Calculated properties

Task: estimate the DD-PBE0 on HSE06 geometries result for Ca on Al's site next to Hf on Al's site in alpha-Al2O3 [R-3c] (charge +2, spin 1, about C1 symmetry, nucleus: O with 3 Al at 1.86 to 1.93 Å and 1 Ca at 2.14 Å, 2.14 Å from the atom with the most spin).
Answer: isotropic ¹⁷O hyperfine coupling a -35.7 MHz, axial ¹⁷O hyperfine coupling b (A∥ = a + 2b) -33.3 MHz, quadrupole coupling eQVzz/h of ¹⁷O -6.17 MHz and net spin on the atom (in its Voronoi cell) 0.394 electrons

Task: estimate the DD-PBE0 on HSE06 geometries result for a complex of a Sc atom occupying a Hf lattice site and a F atom occupying an O lattice site in monoclinic HfO$_{2}$ (charge +1, spin 1/2, on the O site with 3 Hf at a mean 2.08 Å, about C1 symmetry, nucleus: O with 3 Hf at 2.04 to 2.15 Å, 2.71 Å from the atom with the most spin).
Answer: isotropic ¹⁷O hyperfine coupling a -8.04 MHz, axial ¹⁷O hyperfine coupling b (A∥ = a + 2b) -9.88 MHz, quadrupole coupling eQVzz/h of ¹⁷O 0.88 MHz and net spin on the atom (in its Voronoi cell) 0.057 electrons

Q: What does DD-PBE0 on HSE06 geometries give for Fe on Zr's site in monoclinic ZrO2 [P21/c] (charge -2, spin 2, about C1 symmetry, nucleus: O with 2 Zr at 2.00 to 2.03 Å and 1 Fe at 2.15 Å, 2.15 Å from the atom with the most spin)?
A: The isotropic ¹⁷O hyperfine coupling a is -9.08 MHz, the axial ¹⁷O hyperfine coupling b (A∥ = a + 2b) is -1.99 MHz, the quadrupole coupling eQVzz/h of ¹⁷O is -0.39 MHz and the net spin on the atom (in its Voronoi cell) is 0.052 electrons.